LaIr4Sb12 (lanthanum iridium antimonide) (space group Im-3)
functional: r²SCAN+rVV10
volume: 24 A^3/atom

RaSn2Se5 (radium tin selenide) (space group Pbam)
functional: r²SCAN+rVV10
volume: 30 A^3/atom